Computed values

Task: estimate the HSE06 result for Au5Y (F-43m).
Answer: density of electronic states g(E) within roughly 0.2 eV on either side of the Fermi level 0.515 states/eV per atom

Task: estimate the r2SCAN result for NbY3N4 (Cmmm).
Answer: density of electronic states g(E) within roughly 0.2 eV on either side of the Fermi level 0.239 states/eV per atom

Q: What does HSE06 give for Cu5ZrP (P4/mmm) (lattice fixed to that of ZrIr5P)?
A: The density of electronic states g(E) within roughly 0.2 eV on either side of the Fermi level is 0.547 states/eV per atom.

Q: What does r2SCAN give for Al3Ag2La (P6/mmm) (lattice fixed to that of LaPd2Al3)?
A: The density of electronic states g(E) within roughly 0.2 eV on either side of the Fermi level is 0.250 states/eV per atom.